We ran r2SCAN meta-GGA on Na substituting for Hf in Hf2TaNbN4 (space group P-6m2) (1 in 8) and found that its average DOS within approximately ±0.4 eV of the Fermi level is 0.282 states/eV per atom. When a sheet of TaMoS4 is calculated with r2SCAN meta-GGA, the work function is 6.12 eV. When the (001) surface of orthorhombic CrB (chromium monoboride) (space group Cmcm) (film thickness 5.8 Å) is calculated with rev-vdW-DF2, the theoretical VBM–CBM gap is 0.00 eV. As measured, bulk CrB (orthorhombic, Bf type, Cmcm) has a band gap of 0 eV (metallic, no gap). We ran DFT (PBEsol) on a neutral phosphorus vacancy (next to 3 Mo, 2 Ta and 1 W) in orthorhombic TaWMo2P4 (space group Amm2) (supercell size: 24 atoms) and found that its average nearest-neighbor outward relaxation at the defect site is 0.009 angstrom and its largest host-atom relaxation distance is 0.060 angstrom. When a (11-20) film of ordered Ga0.5Al0.5As (approximately 10 Å thick, {110} in cubic notation, with antimony replacing the outermost arsenic) is calculated with PBE0@PBE, the ionisation energy is 5.31 eV. We ran DFT-LDA on the (100) surface of tetragonal Cs2TiBrICl4 (space group I4mm) (film thickness 7.4 Å) and found that its ionisation energy is 6.45 eV. We ran r2SCAN meta-GGA on monoclinic Ag5HgSn2 (space group Pm) and found that its average DOS within approximately ±0.4 eV of the Fermi level is 0.249 states/eV per atom. We ran SevenNet-0 (machine-learned potential) on nickel substituting for palladium in tetragonal PtPdSi (space group I-4m2) (substituted fraction x = 1/8) and found that its energy of substitution is 0.37 eV.